[r2SCAN on HSE06 geometries] Si, C–Co defect pair (C_Si–Co_i), charge 0, spin 1/2, about C2v symmetry, nucleus: Co with 9 Si at 2.34 to 2.66 Å, part of the defect and with the most spin (remark: transition-metal guests' couplings missed their lab check; the orbital term is left out, and may be large; in a test radical the isotropic part was over 25% off the all-electron value): isotropic ⁵⁹Co hyperfine coupling a = -175 MHz, axial ⁵⁹Co hyperfine coupling b (A∥ = a + 2b) = -114 MHz
[PBEsol on HSE06 geometries] GaN, Co in an interstitial position (Co_i), charge +2, spin 3/2, about C3v symmetry, nucleus: Co with 3 N at 2.04 Å and 6 Ga at 2.32 to 2.58 Å, part of the defect and with the most spin (remark: transition-metal guests' couplings missed their lab check; the orbital term is left out, and may be large): isotropic ⁵⁹Co hyperfine coupling a = -101 MHz, axial ⁵⁹Co hyperfine coupling b (A∥ = a + 2b) = 16.5 MHz